crystal, symmetry, case, method, remark, result
RuAl(110)/Pca2_1-Hf0.5Zr0.5O2(001)/RuAl(110) heterostructure under short-circuit boundary conditions, -, "8 cation planes thick, ordered alloy, CsCl-type RuAl strained to fit the film, abrupt single-domain model, polarization counted from cubic fluorite, with 1/2 O removed and 1/2 F added for each outermost cation at its top interface, polarized toward the top interface, at the interface that the polarization points away from", r2SCAN+rVV10, not checked against measurements, distance from the film's outermost cations to the electrode's first plane 2.74 Å; buckling of the electrode's first plane 0.28 Å; Bader charge of the nearer half of the electrode 4.25 e/nm²; mean Bader charge of the film's outermost O -1.40 e; greatest height of the film's O beyond its outermost cations 1.59 Å
tetragonal ordered Mg0.5Zn0.5Se, "P-4m2, tetragonal", "As(Zn), an ordered alloy", r2SCAN+rVV10, -, Bader charge of the As atom (defect charge +2) 0.67 e; Bader charge of the As atom (defect charge +1) 0.68 e; Bader charge of the As atom (defect charge 0) 0.41 e; Bader charge of the As atom (defect charge -1) -0.02 e
α-quartz GeO2, P3121, Mn on Ge's site, DD-RSH-CAM, -, "distance from the Mn atom to its nearest neighbour, O (charge -1) 1.81 Å; displacement of the Mn atom from the lattice site (charge -1) 0.19 Å; distance from the Mn atom to its nearest neighbour, O (charge -2) 2.00 Å; displacement of the Mn atom from the lattice site (charge -2) 0.19 Å"
MgZnO2 (Pmc21) with Ga on 3.12% of the Mg sites (6.6×10²⁰ cm⁻³), -, "ordered alloy, periodic array of neutral dopants, at the undoped r2SCAN lattice, no spin-orbit coupling", TASK on r2SCAN geometries, not checked against measurements, Fermi level above the conduction band edge (undoped host with as many electrons in rigid bands) 0.687 eV; density of states at the Fermi level (undoped host with as many electrons in rigid bands) 1.6e+21 per eV per cm³